Calculated properties

At the HSE06 level, an O vacancy holding one H (charge 0; as H on metal; the missing O was bonded to 2 Ga and 1 Zn; nearest metals Ga at 1.7 Å, Ga at 1.8 Å, Zn at 2.4 Å, Ga at 2.9 Å and Ga at 3.1 Å) in amorphous Ga-Zn mixed oxide with a molar Ga-to-Zn ratio of 5:1 (remark: not checked against measurements; a learned potential made the glass) shows an energy relative to the mean of the two neighbouring charge states (positive if this form is never stable) of 2.11 eV. At the rev-vdW-DF2 level, substitutional Cu on one Al site 2.3 Å below the Al-terminated θ-CuAl₂(001) surface shows a height of Cu above the clean surface's top atoms of -2.44 Å, a displacement of Cu from the lattice site of 0.20 Å, a distance from Cu to the nearest Al of 2.53 Å, a distance from Cu to the nearest Cu of 2.58 Å, a Bader charge of Cu of -0.52 e and a largest displacement of a host atom of 0.29 Å. At the rev-vdW-DF2 level, loss of a C atom from CCN* to the Al-terminated RuAl(100) surface, leaving CN* + C* shows a C-C distance in the transition state (breaking bond) of 1.98 Å, a magnitude of the transition state's imaginary frequency (rigid slab) of 379 cm-1, a net Bader charge on the adsorbate in the transition state of -2.70 e and a zero-point correction to the forward barrier of -0.08 eV. According to r2SCAN+rVV10, a single Au atom on unsupported monolayer hexagonal BN with a six-atom ring hole passivated by 6 H, one per rim atom (at the transition state for passing through) has a distance from the sheet's mid-plane of 0.26 Å, a Bader charge of Au of -0.09 e, a Hirshfeld moment of Au of 0.48 μB, a net spin moment of 1 μB, a shortest Au-H distance of 2.01 Å and a deformation energy of the sheet of 0.48 eV. At the r2SCAN ΔSCF on r2SCAN+rVV10 geometries level, an O atom (bonded to 2 Si of the surface) of reacted N2O (split into N2 (with no bond to the surface) and O (on Si)) on Si(111), with one H on each top Si atom (coverage 0.87 per nm²) (remark: not checked against measurements; other products may be lower) shows a core-level O 1s binding-energy shift (relative to O bonded to N in gaseous N2O) of -5.99 eV, an initial-state part of the O 1s shift (relative to O bonded to N in gaseous N2O) of -2.62 eV and a final-state (screening) part of the O 1s shift (relative to O bonded to N in gaseous N2O) of -3.37 eV. According to r2SCAN-D4/SMD//B3LYP-D4 with no outer waters and a literature proton hydration energy, the aqueous half-reaction [MnF(H2O)5]²⁺ + e⁻ ⇌ [MnF(H2O)5]⁺ (remark: the same calculation in ωB97M-V/SMD missed its lab check; the method's mean absolute error on like measurements is 0.26 V) has a standard reduction potential vs SHE of 1.00 V. According to HSE06 ΔSCF on r2SCAN geometries, a Ga atom (neighbours O at 1.84, 1.86, 1.86 and 1.89 Å; nearest metal Ga at 3.00 Å) in amorphous In-Ga mixed oxide with a molar In-to-Ga ratio of 1:5 (defect-free, quenched sample 2) (remark: not checked against measurements; a learned potential made the glass) has a core-level Ga 2p binding-energy shift (relative to its element's mean in the defect-free film) of 0.14 eV. According to r2SCAN+rVV10, a wurtzite AlN (0001) film sandwiched between short-circuited NbO₂-terminated SrNbO₃(001) electrodes (8 cation planes thick, cubic perovskite SrNbO3 strained to fit the film, abrupt single-domain model, planes counted from the interface that the polarization points away from) (remark: not checked against measurements; the electrode is strained by up to 5.7%; an electrode reconstructed) has an out-of-plane polar cation-anion offset in cation plane 7 of 0.58 Å and an out-of-plane polar cation-anion offset in cation plane 8 of 0.58 Å. According to LC-ωPBE, non-defect Si-O bond near the interface of a-SiO₂ covered by a-La₂O₃ (2.7 Å into the amorphous SiO2 from interface 1, total charge 0, reaction: Si-O + a free H atom → Si• + H-O) (remark: one path at one site in one model; an end point may not be fully relaxed; may include a change elsewhere in the stack; more than one step, with one saddle converged; not checked against measurements) has a forward barrier of 0.09 eV. According to HSE06 on r2SCAN geometries, an H atom (neighbours Zn at 1.81 Å (which has 4 O); nearest O at 1.86 and 2.51 Å) with the most spin in its sphere at interstitial H (charge 0; as H on metal; nearest metals Zn at 1.8 Å, Zn at 2.3 Å, Zn at 2.3 Å, Ga at 2.3 Å and Ga at 2.5 Å) in amorphous phase of In-Ga-Zn-O with 4:1:1 cation stoichiometry (remark: a learned potential made the glass; the structure isn't a minimum in HSE06; this form is never the stable one in HSE06) has a net s spin on the atom (in its PAW sphere) of 0.250 electrons. At the HSE06 on r2SCAN geometries level, an O atom (bonded to 2 In and 2 Zn; 2.64 Å from the defect) at an O vacancy (charge 0; the missing O was bonded to 2 In and 3 Zn; nearest metals Zn at 2.0 Å, In at 2.0 Å, Zn at 2.1 Å, In at 2.2 Å and Zn at 2.5 Å) in amorphous In-Zn mixed oxide with a molar In-to-Zn ratio of 1:2 (remark: such values missed their lab check; a learned potential made the glass; it may ionize in a larger cell) shows a quadrupole coupling C_Q of ¹⁷O of -2.20 MHz. At the harmonic transition-state theory on r2SCAN+rVV10//rev-vdW-DF2 level, cyclo[C(CH₂CH₃)CHCH(O)CHCHCH]_ad + O_ad → cyclo[C(CHCH₃)CHCH(O)CHCHCH]_ad + OH_ad on the (111) surface of Mo (remark: the same calculation in rev-vdW-DF2 missed its lab check on barriers) shows a log10 of the forward rate constant in s⁻¹ (200 °C, per site at unit coverages) of 5.4, a log10 of the forward rate constant in s⁻¹ (300 °C, per site at unit coverages) of 6.7, a log10 of the forward rate constant in s⁻¹ (400 °C, per site at unit coverages) of 7.6 and a log10 of the backward rate constant in s⁻¹ (300 °C, per site at unit coverages) of 8.7. According to r2SCAN with half a core hole, an O atom (neighbours Ga at 1.85 Å (which has 4 O), Ga at 1.89 Å (4 O), Ga at 1.91 Å (5 O)) in amorphous phase of In-Ga-Zn-O with 1:2:1 cation stoichiometry (defect-free, quenched sample 1, 1 eV broadening, energy scale calibrated to ZnO's measured peak) (remark: such values missed their lab check; a learned potential made the glass) has an onset of the O K-edge absorption (where the cross-section reaches 0.25 Mb) of 533.36 eV, a centroid of the O K-edge absorption (over 528 to 548 eV) of 539.52 eV and a peak energy of the O K-edge absorption (the only peak) of 538.6 eV. According to PBEsol on r2SCAN geometries, amorphous Ru₄₆W₂₈N₂₆ with one W atom replaced by Al (mean over sites) (remark: not checked against measurements; a learned potential made the glass; only 1 site gave a value; sites were chosen for an easy hop of the host's atom) has a binding energy to a neighbouring W vacancy (positive if they attract) of 0.34 eV. At the RPBE level, O at the coincidence interface of Ir(111) with O-terminated α-quartz SiO2(0001) (one solute atom per 0.83 nm², matched at 13:4 surface cells, rotated by 13.9°, SiO2 strained by -0.4% and -0.4%) (remark: the same calculation in r2SCAN missed its lab check; an idealized interface, with no sites tried inside the SiO2; the partner has distorted; the fracture surfaces are metastable; the bare oxygen-rich face may have a lower form) shows a Rice-Wang change in the work of separation per solute atom (negative if embrittling) (solute on the Ir fracture surface) of -1.06 eV. At the binary-encounter-Bethe (BEB) theory on Hartree-Fock orbitals with an ωB97M-V threshold level, gaseous SiH3(SH) (name: (sulfanyl)silane) (remark: not checked against measurements) shows a total electron-impact ionization cross section at 70 eV of 8.25 Å², a total electron-impact ionization cross section at 100 eV of 7.69 Å², a total electron-impact ionization cross section at 200 eV of 5.70 Å², a total electron-impact ionization cross section at 500 eV of 3.17 Å² and a total electron-impact ionization cross section at 1000 eV of 1.88 Å². At the r2SCAN-D4//ωB97X-D3(BJ) level, the Hf(SiH₃)Cl₂ + Cl⁺ + 2e⁻ channel in the electron ionization of gas-phase Hf(SiH₃)Cl₃ (remark: not checked against measurements) shows a thermochemical threshold energy at 0 K of 18.50 eV. At the B2GP-PLYP-D3(BJ)//ωB97X-D3(BJ) level, the gas-phase ion-pair formation e⁻ + SiF(NH2) → SiF⁺ + NH2⁻ + e⁻ (remark: not checked against measurements) shows a thermochemical threshold energy at 0 K of 11.27 eV. At the LDA level, Gd-substituted AlN in the layered hexagonal phase, kept flat, with Gd at 8.33% cation-site occupancy (clamped to the wurtzite phase's (0001) plane at -1% biaxial strain, one quasi-random Al44Gd4N48 cell) (remark: not checked against measurements) shows an energy relative to the wurtzite film of 472.1 meV per formula unit. According to r2SCAN+rVV10, MoSe₂ with 4 layers stacked AbA, CaC, AbA, BaB from the bottom up (sites lettered from the bottom, anions in capitals) (remark: not checked against measurements) has a valence band maximum relative to the vacuum above (at Γ) of -5.266 eV, a share of the valence band maximum on layer 1 from the bottom of 8 %, a share of the valence band maximum on layer 2 from the bottom of 35 %, a share of the valence band maximum on layer 3 from the bottom of 44 %, a share of the valence band maximum on layer 4 from the bottom of 12 % and a conduction band minimum relative to the vacuum above (at 0.56 of the way from Γ to K) of -4.136 eV. According to r2SCAN+rVV10+SOC, an adatom of Bi on free-standing monolayer 1T-PtS2 (remark: such values missed their lab check) has a transition level above valence band (0/-1) of 1.58 eV, a transition level below conduction band (0/-1) of 0.44 eV and a transition level relative to the vacuum level (0/-1) of -5.02 eV. At the LAK on r2SCAN geometries level, an O atom (bonded to 3 In and 1 Zn; 3.47 Å from the defect) at an O vacancy holding one H (charge -1; as H on metal; the missing O was bonded to 1 In, 1 Ga and 2 Zn; nearest metals Ga at 1.7 Å, Zn at 1.9 Å, In at 2.4 Å, Zn at 2.5 Å and Ga at 3.5 Å) in InGaZnO₄ quenched into the amorphous state at 3 K ps⁻¹ (remark: such values missed their lab check; a learned potential made the glass; it may ionize in a larger cell; metals trap two of the electrons, and in HSE06 such forms are almost never as stable as charge +1) shows a quadrupole coupling C_Q of ¹⁷O of 1.97 MHz. According to ωB97M-V//ωB97X-D3(BJ), the gas-phase ion-pair dissociation e⁻ + POBr → PO⁺ + Br⁻ + e⁻ (remark: not checked against measurements) has a thermochemical threshold energy at 0 K of 8.12 eV. At the scalar-relativistic MP2 level, the Ti + Se system (two neutral atoms in free space) (lowest electronic state found, spin-unrestricted) (remark: unlike r2SCAN's) shows a net number of unpaired spins (1.4 Å apart) of 0.00, a net number of unpaired spins (1.5 Å apart) of 0.00, a net number of unpaired spins (1.6 Å apart) of 0.00 and a net number of unpaired spins (1.8 Å apart) of 0.00. According to PBE0-D3(BJ)//ωB97X-D3(BJ), gaseous RhMeCl⁻ (triplet, anion of: chloro(methyl)rhodium) (remark: the singlet is spin-contaminated, so the true gap is probably about twice this) has an electronic energy of the singlet relative to the triplet of 0.29 eV. According to HSE06 on r2SCAN geometries, a Ga atom (bonded to 4 O; 3.24 Å from the defect) at interstitial H (charge -1; as H on metal; nearest metals Ga at 1.6 Å, Ga at 2.5 Å, Ga at 2.5 Å, In at 2.9 Å and Ga at 3.2 Å) in amorphous In-Ga oxide (In:Ga = 1:1) (remark: such values missed their lab check; a learned potential made the glass; usually not the lowest form at this charge; the sign means little, as η is near 1) has a quadrupole coupling C_Q of ⁷¹Ga of 31.9 MHz. At the LAK level, an oxygen vacancy in a stack of (010)-oriented monoclinic HfO₂ between two TiN(001) electrodes (4.4 Å from the electrode's outer plane at interface 2, in the monoclinic HfO2, at a site bonded to 4 Hf, 9.4×10¹³ per cm²) (remark: one site in one model; not checked against measurements) shows a formation energy at the electrode's Fermi level (against O2 molecules) of 6.14 eV, a scavenging energy to move this site's O into the electrode (negative if favourable) (on an inner site of the electrode's N, which is pushed towards the interface or into it) of 6.40 eV, a scavenging energy to move this site's O into the electrode (negative if favourable) (in a vacancy of N that the electrode already has) of 1.70 eV and an energy to move this site's O to the nearer interface (negative if favourable) of 0.62 eV. According to PBEsol on r2SCAN geometries, an extra La atom in amorphous SiO2 (charge +1, mean over cells) (remark: the same calculation in r2SCAN missed its lab check; a learned potential made the glass; a lower path may be missing; a saddle is unconfirmed; an electronic state is unsure) has a barrier to migrate 10 Å from its lowest site of 2.68 eV. At the harmonic transition-state theory on RPBE//rev-vdW-DF2 level, adsorbed Si₃H₈ + adsorbed Br → adsorbed SiH₃SiH₂SiH₂ + adsorbed HBr on Si-terminated Mo₃Si(110) shows a log10 of the forward rate constant in s⁻¹ (200 °C, per site at unit coverages) of 0.7, a log10 of the forward rate constant in s⁻¹ (300 °C, per site at unit coverages) of 2.7 and a log10 of the forward rate constant in s⁻¹ (400 °C, per site at unit coverages) of 4.2. According to PBE0-D3(BJ) on r2SCAN+rVV10 geometries, the reaction Si-O + HBr → Si-Br + H-O of one molecule with one Si-O bond in porous carbon-doped oxide (SiCOH) with a methyl-to-silicon ratio of 2:3 (Si₂₇C₁₈O₄₅H₅₄ supercell) (at one 1.62 Å bond picked as typical, with the attacked Si bonded to 3 O and 1 C, and the leaving O to 2 Si at an angle of 141° to the bond) (remark: not checked against measurements; the glass is a bond-switching model) has an energy of the molecule beside the bond before it reacts (relative to the free gas and the empty glass) of -0.37 eV. At the r2SCAN+rVV10 level, atomic Cl adsorbed on Si0.5Ge0.5(100)-(2×1), with one H on each dimer atom (coverage 0.82 per nm²) (remark: one random arrangement of the alloy; a bond of the surface opens) shows a net Bader charge on the adsorbate of -0.57 e, a vacuum level shift on adsorption of 0.25 eV and a magnitude of the adsorbate's Hirshfeld spin moment of 0.08 μB. At the HSE06 on r2SCAN+rVV10 geometries level, Bi-doped antipolar orthorhombic Pbca HfO₂ with 6.25% Bi on the cation sites and 1.56% charge-compensating O vacancies on the O sites (stress-free, one quasi-random Hf30Bi2O63 cell) (remark: not checked against measurements) shows a calculated band gap (counting any defect levels) of 3.61 eV.